Calculated properties

amorphous InGaZnO$_{4}$ capped with amorphous SiO$_{2}$, added N atom (bonded to 1 H at 1.02 Å and 3 In at 2.14 to 2.18 Å; 1.2 Å into the amorphous InGaZnO4 from the interface) at an O vacancy with added NH (charge 0; 1.6 Å into the amorphous InGaZnO4 from the interface) in a stack / r2SCAN ΔSCF on HSE06 geometries (remark: atoms' shifts narrowly missed their lab check; one small model of the interface) / N 1s photoelectron binding energy E$_{b}$ (from the a-InGaZnO$_{4}$ valence-band top, scale anchored to one experimental line): 395.89 eV
the reaction Ni(tmeda)Cl2* → Ni(CH3N(CH3)CH2CHN(CH3)CH3)Cl2* + H* on Al-terminated NiAl(100), tmeda: tetramethylethylenediamine / RPBE//rev-vdW-DF2 (remark: may be bound too weakly, as this method favours another spin; the barrier may be far too high, as the path may not begin at the reactant's lowest pose; it probably has a faster way to split) / activation energy (E$_{a}$) relative to the adsorbed reactant state: 1.21 eV / E$_{TS}$ − E(gas-phase reactant): -2.09 eV
rutile TiO$_{2}$, Mn$_{\mathrm{Ti}}$ defect, net charge +1, spin quantum number 2, approx. C1 local symmetry / HSE (remark: a lower, rearranged state exists) / total spin population on the Mn atoms: 2.86 electrons / total spin population on the O atoms: 1.15 electrons / total spin population on the Ti atoms: -0.01 electrons
a-In–Ga–Zn–O with cation ratio In:Ga:Zn = 5:1:6, O atom (bonded to 2 In and 2 Zn; 3.82 Å from the defect) at interstitial H (charge -1; as a hydroxyl; nearest metals In at 2.7 Å, Zn at 2.7 Å, Ga at 2.8 Å, Zn at 2.8 Å and Zn at 3.3 Å) / r²SCAN (remark: not checked against measurements; a learned potential made the glass; it may ionize in a larger cell; metals trap two of the electrons, and in HSE06 such forms are almost never as stable as charge +1; without the cell's charged background, about 0.2 eV higher per unit of positive charge; with the core hole its sign may differ) / initial-state O 1s core-level binding energy shift relative to the O average in the defect-free film: -0.02 eV / defect-induced initial-state shift in the O 1s binding energy of the same atom: 0.15 eV
the reaction Ru(C6H6)(chd)* → Ru(chd)* + C6H6* on Al-terminated RuAl(100) precovered with 14.9 Al per nm², 1.61 nm² cell, chd: 1,3-cyclohexadiene / rev-vdW-DF2 (remark: the barrier may be too high, as the path starts above the reactants' lowest state; the layer is metastable; DFT didn't follow the whole path) / length of the breaking Ru-C bond in the transition state: 2.09 Å / absolute value of the transition-state imaginary frequency, frozen slab: 26 cm^-1 / net QTAIM charge on the adsorbate in the transition state: -1.27 e / ZPE(TS) − ZPE(reactant state): -0.10 eV
α-cristobalite SiO2(101) with 4.9 single silanols per nm², band of the Si-O stretch of OH bonded to Si (2 modes per cell) at the reacting site before the step O-Ru(C5H5)* + H2O → O-Ru(OH)* + CpH (earlier: RuCp2 binds at O-H and loses Cp as CpH), 1.6 nm² cell / r2SCAN+rVV10 (remark: not checked against measurements) / infrared intensity per cell for polarization perpendicular to the surface: 130 km/mol
thermal ALD of ruthenium on (10$\bar{1}$5)-oriented ruthenium by successive exposures to [Ru(η⁴-2,3-dimethylbutadiene)(CO)$_{3}$], O$_{3}$ and H$_{2}$, doses: 10 Pa for 2 s then 100 Pa for 10 s then 100 Pa for 10 s, with 5 s purges, dmbd: 2,3-dimethylbutadiene / a mean-field microkinetic model on RPBE//rev-vdW-DF2 (worse than guessing on published processes) (remark: this model missed its lab check; every site acts as a step edge in the model; the precursor already loosens a ligand as it lands; the model has no sink for the precursor's carbon, so any that stays limits growth; etching; that may be false, as this functional puts deposition too far uphill; etching may be this functional's error) / net Ru growth per cycle at 300 °C: -170 atoms/nm²
gaseous NbF4(OtBu), name: (tert-butoxo)tetrafluoroniobium / binary-encounter-Bethe (BEB) theory on G0W0 levels//ωB97X-D3(BJ) (remark: not checked against measurements) / total electron impact ionisation cross-section at 15 eV: 0.685 Å² / total electron impact ionisation cross-section at 20 eV: 4.49 Å² / total electron impact ionisation cross-section at 30 eV: 11.1 Å² / total electron impact ionisation cross-section at 50 eV: 17.6 Å² / total electron impact ionisation cross-section at 70 eV: 19.9 Å² / total electron impact ionisation cross-section at 100 eV: 20.5 Å²
gas-phase protolysis Mo((CH3)3CN)2(N(CH3)2)2 + HCOOH → Mo((CH3)3CN)2(N(CH3)2)(HCOO) + HN(CH3)2 / collision theory for hard spheres 5 Å across (remark: not checked against measurements; no saddle was found, and the real rate may be far lower; a second search found a slower path, over a saddle) / upper bound on log10 k$_{HPL}$ at 100 °C (k in cm³/molecule/s): -9.5 / upper bound on log10 k$_{HPL}$ at 200 °C (k in cm³/molecule/s): -9.4 / upper bound on log10 k$_{HPL}$ at 300 °C (k in cm³/molecule/s): -9.4 / upper bound on log10 k$_{HPL}$ at 400 °C (k in cm³/molecule/s): -9.3
a-InGaZnO$_{4}$ (cooling rate 3 K/ps), hydroxyl's O at an O vacancy holding two H (charge +2) / r2SCAN ΔSCF (remark: a learned potential made the glass; without the cell's charged background, about 0.2 eV higher per unit of positive charge; some sites include a lasting rearrangement of the glass) / mean shift in O 1s core-electron binding energy (ΔCEBE) across 8 sites, measured from the oxygen average in the defect-free film: 1.40 eV / lowest O 1s core-level shift among 8 sites, relative to the mean O 1s binding energy of the defect-free film: 0.65 eV / highest of 8 site-resolved oxygen 1s binding-energy shifts, with the oxygen mean in the defect-free film taken as zero: 1.95 eV
NH$_{2}$/NH-terminated β-Si$_{3}$N$_{4}$(0001) (6.0 and 6.0 nm⁻², respectively), reaction N-H* + ZnMe2 → N-ZnMe* + CH4 (first ligand exchange), calculated in a cell of 1.50 square nanometers / transition-state theory on HSE06-D3(BJ)//r2SCAN+rVV10 (remark: r2SCAN+rVV10 missed its lab check on barriers) / log_10 r for barrier crossing from the gas phase (r in s⁻¹ per unoccupied site, p = 1 Torr, T = 100 °C): -8.0 / log_10 r for barrier crossing from the gas phase (r in s⁻¹ per unoccupied site, p = 1 Torr, T = 200 °C): -6.1 / log_10 r for barrier crossing from the gas phase (r in s⁻¹ per unoccupied site, p = 1 Torr, T = 300 °C): -4.8 / log_10 r for barrier crossing from the gas phase (r in s⁻¹ per unoccupied site, p = 1 Torr, T = 400 °C): -3.9 / log10 k for the surface reaction of the adsorbed reactant (k in s⁻¹, 100 °C): -4.7 / log10 k for the surface reaction of the adsorbed reactant (k in s⁻¹, 200 °C): -1.1
amorphous In-Zn-O with In:Zn = 1:2, O atom (bonded to 1 In and 3 Zn; 3.31 Å from the defect) at interstitial H (charge +1; as a hydroxyl; nearest metals Zn at 2.2 Å, In at 2.5 Å, In at 2.7 Å, Zn at 2.8 Å and Zn at 2.9 Å) / r²SCAN (remark: such values missed their lab check; a learned potential made the glass) / ¹⁷O NMR quadrupolar coupling parameter C_Q: -1.58 MHz / quadrupolar asymmetry parameter η$_{Q}$: 0.16
amorphous Ga-Zn-O with Ga:Zn = 1:5, O atom (neighbours Ga at 1.94 Å (which has 3 O), Zn at 1.99 Å (4 O), Zn at 2.04 Å (4 O), Zn at 2.05 Å (4 O); 3.47 Å from the defect) at an O vacancy holding one H (charge -1; as H on metal; the missing O was bonded to 1 Ga and 3 Zn; nearest metals Ga at 1.6 Å, Zn at 1.7 Å, Zn at 2.1 Å, Zn at 2.2 Å and Zn at 3.0 Å) / HSE06 ΔSCF on r2SCAN geometries (remark: not checked against measurements; a learned potential made the glass; it may ionize in a larger cell; metals trap two of the electrons, and in HSE06 such forms are almost never as stable as charge +1; without the cell's charged background, about 0.2 eV higher per unit of positive charge) / O 1s core-level binding energy shift relative to the O average in the defect-free film: -0.14 eV
third intermediate in the aqueous cleavage of the Si-O bond of Si(NH2)3-OSiH3 (a cluster model of silicon oxynitride) by HF2⁻ with NH4⁺, 3 further explicit waters, etchant at 1 mol/L, its parts already together, associative path; at this point: adduct / B3LYP-D4/C-PCM / length of the Si–O bond to the leaving group: 1.750 Å / new Si–F bond length: 1.746 Å / new bond–leaving group bond angle: 89 degrees
polar orthorhombic (Pca21) ZrO$_{2}$ with Lu on 6.25% of the cation sites and compensating vacancies on 1.56% of the O sites, on a (001) polar-phase template at 0% epitaxial strain, in its own energetically favored orientation, one Zr$_{30}$Lu$_{2}$O$_{63}$ quasirandom configuration / r2SCAN+rVV10 (remark: not checked against measurements) / energy referenced to the polar Pca21 film: 0.0 meV per formula unit
diamond cubic Si [Fd$\bar{3}$m], (Se$_{\mathrm{Si}}$ + Al$_{\mathrm{Si}}$) complex, charge 0, spin 1/2, about C3v symmetry, nucleus: Se with 3 Si at 2.50 to 2.51 Å and 1 Al at 2.55 Å, part of the defect, 2.5 Å from the atom with the most spin / PBEsol on HSE06 geometries (remark: probably depends on the cell's size; the isotropic part lacks core polarization; in a test radical the isotropic part was over 25% off the all-electron value) / isotropic ⁷⁷Se hyperfine coupling constant: 1048 MHz / anisotropic ⁷⁷Se hyperfine coupling constant b (A∥ = a + 2b): 8.60 MHz
a-In–Ga–Zn–O with cation ratio In:Ga:Zn = 2:1:3, O atom (neighbours Ga at 1.87 Å (which has 5 O), Zn at 1.97 Å (4 O), In at 2.18 Å (6 O), In at 2.49 Å (6 O)), quenched sample no. 6, free of defects, convolved with a 1 eV broadening function, energies calibrated on the observed peak of ZnO / r2SCAN with a full core hole (remark: not checked against measurements; a learned potential made the glass) / oxygen K-edge photoabsorption cross section at peak 1 of 5: 0.79 Mb / maximum cross-section σ$_{max}$ of O K-edge absorption peak 2 of 5: 0.74 Mb / σ$_{abs}$ at the 3rd of 5 O K-edge peaks: 0.62 Mb / O K-edge absorption cross section at the 4th of 5 peaks: 0.58 Mb / O K-edge absorption cross section at the 5th of 5 peaks: 0.46 Mb
gaseous ZrCl(OH)2, name: chlorodihydroxozirconium / binary-encounter-Bethe (BEB) theory on G0W0 levels//ωB97X-D3(BJ) (remark: not checked against measurements) / maximum total electron-impact ionization cross section: 12.6 Å² / position of the maximum in the electron ionisation cross-section: 76 eV
amorphous In-Ga-O with In:Ga = 2:1, In atom (bonded to 5 O; 3.37 Å from the defect) at interstitial H (charge -1; as H on metal; nearest metals Ga at 1.7 Å, In at 1.9 Å, Ga at 3.0 Å, In at 3.2 Å and In at 3.4 Å) / r²SCAN (remark: not checked against measurements; a learned potential made the glass; the structure isn't a minimum in HSE06; usually not the lowest form at this charge; without the cell's charged background, about 0.2 eV higher per unit of positive charge; with the core hole its sign may differ) / initial-state In 1s core-level binding energy shift relative to the In average in the defect-free film: -0.52 eV / defect-induced initial-state shift in the In 1s binding energy of the same atom: -0.26 eV
a free-standing (111) film of 5 cation layers cut from non-polar orthorhombic (Pbcn) Hf0.5Zr0.5O2, indexed on a 4.9 × 5.7 × 5.2 Å cell, Hf and Zr in alternate planes, with 1 HF taken up on each face per 48 Å² cell / r2SCAN+rVV10 (remark: not checked against measurements; the bare film is only metastable; it may have no barrier to the lower form; sensitive to the arrangement of H; only metastable) / ionisation energy change ΔIE from the bare film (bulk band-edge reference, two-face average): 0.27 eV
TiSi [Pnma], Ni in solid solution, chemical potentials bounded by the elemental phases or spontaneous vacancy formation, competing compounds not considered / r²SCAN (remark: this method missed its lab check; this route is in doubt) / equilibrium E$_{a}$ for Si-vacancy-assisted diffusion from the ground-state site, Ti-rich: 3.98 eV / equilibrium activation energy Q for diffusion via Si vacancies in the Si-rich limit, measured from its lowest-energy site: 5.59 eV
amorphous Al$_{2}$O$_{3}$ capped with amorphous ZrO$_{2}$, Zr atom (bonded to 6 O at 2.00 to 2.40 Å and 1 Al at 3.20 Å; 2.0 Å from the defect's centre; 0.4 Å into the amorphous ZrO2 from the interface) at an O vacancy (charge +1; spin moment 1 μB; 0.5 Å into the amorphous Al2O3 from the interface) in a stack / r2SCAN ΔSCF on HSE06 geometries (remark: atoms' shifts narrowly missed their lab check; one small model of the interface; the mean of any spin-split line) / Zr 3d CLS vs. mean BE inside defect-free a-ZrO$_{2}$: 0.12 eV
sapphire (Al$_{2}$O$_{3}$), (Cu$_{\mathrm{i}}$ + Ca$_{\mathrm{Al}}$) complex, charge -1, spin 1/2, about C3 symmetry, nucleus: Cu with 6 O at 2.10 to 2.24 Å and 1 Al at 2.14 Å, part of the defect, 2.14 Å from the atom with the most spin / PBEsol on HSE06 geometries (remark: transition-metal guests' couplings missed their lab check; this charge is never the stable one; the orbital term is left out, and may be large) / ⁶³Cu anisotropic hyperfine constant b (A∥ = a + 2b): 55.7 MHz
organosilica glass (SiCOH) with equimolar CH3 and Si (model composition Si$_{22}$C$_{22}$O$_{33}$H$_{66}$), reaction Si-O + H2S → Si-SH + H-O of one molecule with one Si-O bond, attack on Si bonded to 3 O and 1 C, cleaving one typical 1.63 Å bond to O that bridges 2 Si at 133° / PBE0-D3(BJ) on r2SCAN+rVV10 geometries (remark: not checked against measurements; the glass is a bond-switching model) / energy of the unreacted molecule adjacent to the bond vs. the isolated molecule and guest-free glass: -0.02 eV
Ru(EtCp)2 adsorbed on Ge(100)-(2×1), with one OH and one H on each dimer, and every OH on the same side of the row, not dissociated, surface concentration 0.78E14 cm-2 / r2SCAN+rVV10 / surface deformation energy: 0.15 eV / adsorbate deformation energy: 0.06 eV / interaction energy between the distorted adsorbate and distorted surface: -1.04 eV / E$_{ads}$,nl (nonlocal dispersion part of the adsorption energy): -0.59 eV
TiTaN$_{2}$ [I4$_{1}$/amd], Ge$_{\mathrm{i}}$ migration, alloy with an ordered atomic arrangement / RPBE on r2SCAN geometries (remark: not checked against measurements) / E$_{m}$ (3D): 1.90 eV / dissolution energy of Ge at the rate-limiting saddle point (reference: bulk germanium): 10.69 eV / relative energy of the true interstitial configuration, referenced to the most stable configuration with the atom on a host site: 1.20 eV / migration barrier for purely interstitial diffusion, without occupying a host lattice site: 1.05 eV
6-layer WSe$_{2}$ stacked AbA BcB AbA CaC AbA BcB from bottom to top, stacking sequence read from the bottom up, capital letters denote anions / HSE06 on r2SCAN+rVV10 geometries (remark: not checked against measurements) / difference in mean electrostatic potential at the atomic sites (layer 2 minus layer 1, counted from the bottom): -36.2 mV / difference in mean electrostatic potential at the atomic sites (layer 3 minus layer 2, counted from the bottom): 45.6 mV / difference in mean electrostatic potential at the atomic sites (layer 4 minus layer 3, counted from the bottom): 45.6 mV / difference in mean electrostatic potential at the atomic sites (layer 5 minus layer 4, counted from the bottom): -45.9 mV / difference in mean electrostatic potential at the atomic sites (layer 6 minus layer 5, counted from the bottom): -52.5 mV
CH$_{3}$C(CH)N(ads) on the mixed Ni–Si termination of NiSi(010) (unit cell edges b < a < c) / RPBE//rev-vdW-DF2 (remark: the same calculation in rev-vdW-DF2 missed its lab check) / formation energy (gas-phase references: CH$_{4}$, NH$_{3}$, H$_{2}$): 3.78 eV
clean Ag(111), ordered monolayer of the carboxylic acid C12H22O2 (R-COOH → RCOO* + ½ H2, R = undec-10-enyl), 4.63 molecules/nm², 1 per cell / BEEF-vdW on rev-vdW-DF2 geometries (remark: this kind of calculation missed its lab check; such changes were mostly too negative) / WF shift vs. uncoated substrate: 0.09 eV
clean Mo(110), band of the antisymmetric C-H stretch of CH3 bonded to C (the highest in wavenumber of 3 such; one mode per cell) at the reacting site after the step ZnEt2 → ZnEt* + Et*, cell covering 1.1 square nanometres / r2SCAN+rVV10 (remark: not checked against measurements; the product may have lower forms) / infrared intensity per cell for polarization perpendicular to the surface: 0.0 km/mol
amorphous In$_{2}$O$_{3}$, O atom (bonded to 4 In; 3.01 Å from the defect) at an O vacancy (charge 0; the missing O was bonded to 4 In; nearest metals In at 1.7 Å, In at 2.2 Å, In at 2.3 Å, In at 2.6 Å and In at 3.8 Å) / r²SCAN (remark: such values missed their lab check; a learned potential made the glass; it may ionize in a larger cell; includes a lasting rearrangement of the glass) / ¹⁷O NMR quadrupolar coupling parameter C_Q: 2.18 MHz / quadrupolar asymmetry parameter η$_{Q}$: 0.47
NbN [P-6m2], interstitial Ti / r²SCAN (remark: not checked against measurements) / solution energy of Ti relative to bulk Ti: 9.63 eV